Within r2SCAN with HSE06's shift, amorphous Ge34Sn12Se54 (remark: a learned potential made the glass) is found to have a refractive index n at λ = 1550 nm of 3.309.
Within r2SCAN with HSE06's shift, amorphous SiAsSe (atomic ratio Si:As:Se = 21:46:33) (remark: a learned potential made the glass) is found to have a refractive index n at λ = 1550 nm of 2.846.
amorphous GeSbTeSe (atomic ratio Ge:Sb:Te:Se = 34:6:48:12) was studied in r2SCAN with HSE06's shift (remark: a learned potential made the glass), where its refractive index n at λ = 1550 nm equals 4.410.
Within r2SCAN with HSE06's shift, amorphous AsSe (atomic ratio As:Se = 22:78) (remark: a learned potential made the glass) is found to have a refractive index n at λ = 1550 nm of 2.746.
Within r2SCAN with HSE06's shift, amorphous Ge50As12Ag5S33 (remark: a learned potential made the glass) is found to have a refractive index n at λ = 1550 nm of 3.990.
amorphous GeSiTeSe (atomic ratio Ge:Si:Te:Se = 29:13:42:16) was studied in r2SCAN with HSE06's shift (remark: a learned potential made the glass), where its refractive index n at λ = 1550 nm equals 3.715.
amorphous SiTe (atomic ratio Si:Te = 38:62) was studied in r2SCAN with HSE06's shift (remark: a learned potential made the glass), where its refractive index n at λ = 1550 nm equals 2.898.
Within r2SCAN with HSE06's shift, amorphous Ga18Ge9Te66S7 (remark: a learned potential made the glass) is found to have a refractive index n at λ = 1550 nm of 3.807.
Within r2SCAN with HSE06's shift, amorphous GaGeSe (atomic ratio Ga:Ge:Se = 29:13:58) (remark: a learned potential made the glass) is found to have a refractive index n at λ = 1550 nm of 2.648.
amorphous GeSbSe (atomic ratio Ge:Sb:Se = 25:10:65) was studied in r2SCAN with HSE06's shift (remark: a learned potential made the glass), where its refractive index n at λ = 1550 nm equals 2.582.
amorphous Ge31Sb14Se55 was studied in r2SCAN with HSE06's shift (remark: a learned potential made the glass), where its refractive index n at λ = 1550 nm equals 3.373.
amorphous GeSbS (atomic ratio Ge:Sb:S = 26:38:36) was studied in r2SCAN with HSE06's shift (remark: a learned potential made the glass), where its refractive index n at λ = 1550 nm equals 4.237.
amorphous SiSe (atomic ratio Si:Se = 47:53) was studied in r2SCAN with HSE06's shift (remark: a learned potential made the glass), where its refractive index n at λ = 1550 nm equals 2.454.
amorphous GeSiTeSe (atomic ratio Ge:Si:Te:Se = 10:22:24:44) was studied in r2SCAN with HSE06's shift (remark: a learned potential made the glass), where its refractive index n at λ = 1550 nm equals 2.521.
Within r2SCAN with HSE06's shift, amorphous Ge33Te34Se33 (remark: a learned potential made the glass) is found to have a refractive index n at λ = 1550 nm of 3.370.
Within r2SCAN with HSE06's shift, amorphous GaGeSe (atomic ratio Ga:Ge:Se = 17:28:55) (remark: a learned potential made the glass) is found to have a refractive index n at λ = 1550 nm of 3.058.